Simulation summary

When an O atom (bonded to 2 In and 2 Zn; 2.75 Å from the defect) at an O vacancy with one H 3.7 Å away (charge -1; as H on metal; the missing O was bonded to 4 Zn; the metals nearest to the vacant site are Zn at 1.3 Å, Zn at 1.7 Å, Zn at 1.7 Å, Zn at 2.8 Å and In at 3.3 Å) in In-Zn-O in the amorphous phase (In:Zn at. ratio 1:3) is calculated with HSE06 on r2SCAN geometries (remark: such values missed their lab check; a learned potential made the glass; it may ionize in a larger cell; metals trap two of the electrons, and in HSE06 such forms are almost never as stable as charge +1; includes a lasting rearrangement of the glass), the ¹⁷O C_Q is -1.95 MHz.
When P_Ge at a Ge dangling-bond site backed by three Ge atoms near the Ge(001)/GeO2 interface (1.4 Å from interface 2 on the Ge side) is calculated with HSE (remark: one site in one model; shallow levels aren't counted), the thermodynamically stable charge state across the entire band gap of Ge is 0.00 e.
When the reaction HI* → H* + I* on Ru(0001) precovered with 1.3 cod per nm² (1.59 nm² cell, cod: 1,5-cyclooctadiene) is calculated with RPBE//rev-vdW-DF2 (remark: not checked against measurements), the ΔEr (each adsorbed species calculated separately) is -2.28 eV.
When an O atom (bonded to 3 Ga; 2.68 Å from the defect) (the lower in coupling of 2 such) at an O vacancy with one H 2.5 Å away (charge -1; as H on metal; the missing O was bonded to 3 Ga; the metals nearest to the vacant site are Ga at 1.1 Å, Ga at 1.6 Å, Ga at 2.5 Å, Ga at 3.1 Å and Ga at 3.4 Å) in Ga2O3 (amorphous) is calculated with LAK on r2SCAN geometries (remark: such values missed their lab check; a learned potential made the glass; metals trap two of the electrons), the ¹⁷O C_Q is -5.89 MHz.
When the band of the Ga-O stretch of O bonded to Ga and Si (one mode per cell) at the reacting site before the step O-H* + O-SiH2(NEt2)* → (O)2SiH2* + HNEt2 (earlier: SiH2(NEt2)2 binds at O-H and loses NEt2 as HNEt2) on a-InGaZnO4 terminated by OH at an areal density of 6.9 nm⁻² (lateral cell size 1.2 nm²) is calculated with rev-vdW-DF2 (remark: one small patch, and a learned potential made the glass), the mean bond length ⟨r⟩ of the stretching bonds is 1.817 Å.
When La on Al's site in alpha-Al2O3 in R-3c (net spin 1 μB at charge +1 and 0 μB at charge 0) is calculated with DD-r2SCAN (remark: such values missed their lab check), the energy released on relaxing charge state +1 from the equilibrium geometry of charge state 0 to its own is 1.31 eV, the Huang–Rhys factor on the q = +1 potential energy surface, starting from the q = 0 structure is 24, the energy of the effective phonon mode at charge +1, 1D configuration coordinate for the +1/0 transition is 46 meV, the energy released on relaxing charge state 0 from the equilibrium geometry of charge state +1 to its own is 1.94 eV, the Huang–Rhys factor on the q = 0 potential energy surface, starting from the q = +1 structure is 32 and the energy of the effective phonon mode at charge 0, 1D configuration coordinate for the +1/0 transition is 54 meV.
We ran r2SCAN with HSE06 band edges on a Pb atom occupying an Al lattice site in rhombohedral LAO (remark: this method missed its lab check) and found that its highest stable charge q is 1 e and its lowest stable defect charge state is -1 e.
When the O-O pair (O_{i}–O_{i}) in polar orthorhombic hafnia in Pca2_1 (charge -1, spin 1/2, about C1 symmetry, nucleus: Hf with 7 O at 2.05 to 2.24 Å, 2.05 Å from the atom with the most spin) is calculated with PBEsol on HSE06 geometries (remark: this charge is never the stable one; the electron may be partly the host's own; the isotropic part lacks core polarization), the isotropic component of the ¹⁷⁷Hf hyperfine tensor is -8.63 MHz and the ¹⁷⁷Hf dipolar HFC A_dip (A∥ = A_iso + 2A_dip) is -0.31 MHz.
When the entrance complex for the Ta(CH2)(CH3)2Cl2 + HF abstraction channel of the gas-phase F + Ta(CH3)3Cl2 reaction (doublet spin state) is calculated with ωB97X-D3(BJ), the entropy change from the isolated reactants at 298 K and 1 bar is -112.1 J/(mol K), the Ta–F distance for the extra bond between the two reactants is 1.88 Å, the Mayer bond order of the extra tantalum–fluorine bond connecting the two reactant fragments is 1.04, the Σq_Hirshfeld (atoms of reactant 1) is 0.22 e and the sum of atomic spin populations over the first reactant is 0.99.
When Li at a substitutional site in carbon in Fd-3m (charge 0, spin 3/2, about C3v symmetry, nucleus: C with 4 C at 1.53 to 1.55 Å, 2.33 Å from the atom with the most spin, mean of 3 alike) is calculated with DD-PBE0 on HSE06 geometries, the isotropic HFCC for ¹³C is 10.8 MHz, the ¹³C anisotropic hyperfine parameter b (A∥ = a + 2b) is 2.07 MHz and the Voronoi atomic spin population ρ is 0.044 electrons.
When an Al atom (bonded to 4 O at 1.73 to 1.85 Å; 2.5 Å from the defect's centre; 5.1 Å into the amorphous Al2O3 from the interface) at an O vacancy with added F (charge +1; 5.1 Å into the amorphous Al2O3 from the interface) in a stack of a-Al2O3/a-In3GaZn2O8 stack is calculated with HSE06 ΔSCF (remark: atoms' shifts narrowly missed their lab check; one small model of the interface; the frozen core made Al's shifts 12% off in test molecules), the Al 2p CLS vs. the same atom with the defect absent is 0.69 eV.
We ran HSE06 on r2SCAN geometries on zirconium interstitial in hydrogenated SiCN glass, 39 at.% hydrogen (0 charge state, average over supercells) (remark: not checked against measurements; the glass is a bond-switching model; a lower path may be missing) and found that its Em (10 Å, from lowest-energy site) is 5.53 eV.